Simulation summary

r²SCAN+D4 run on NH4PBr4 [C2/m] finished: energy of formation = -0.5 eV per atom
r²SCAN+U run on SrMn2O4 [Ama2] finished: energy of formation = -2.4 eV per atom
r²SCAN+U run on NiGeO3 [R3c] finished: energy of formation = -1.6 eV per atom
PBE run on K1 Li1 S1 [P6̄m2] finished: energy of formation = -1.2 eV per atom
r²SCAN run on Mn3 Na1 O6 [Cmcm] finished: energy of formation = -2.0 eV per atom
PBE run on Au2 Si2 U1 [I4/mmm] finished: energy of formation = -0.3 eV per atom
r²SCAN+rVV10 run on Ag2 Br6 Ti1 [C2] finished: energy of formation = -0.9 eV per atom
r²SCAN+rVV10 run on Ba2 N1 Sn1 Sr1 [Imma] finished: energy of formation = -0.7 eV per atom
r²SCAN run on Bi1 Hg2 Sr1 [Cmcm] finished: energy of formation = -0.5 eV per atom
r²SCAN+U+rVV10 run on Co1 Cu2 I4 [P4̄2m] finished: energy of formation = -0.2 eV per atom
r²SCAN+rVV10 run on Br1 Cl5 Gd3 [P3̄m1] finished: energy of formation = -2.4 eV per atom
r²SCAN+U run on Cs2V2Br5F [Amm2] finished: energy of formation = -1.8 eV per atom